{"compound": "Cs2ZnSiS4", "space_group": "Imm2", "method": "HSE06", "enthalpy of formation [eV/atom]": -1.19}
{"compound": "LuZrNi4B", "space_group": "F-43m", "method": "r2SCAN", "atomic volume [Å³ per atom]": 14.4}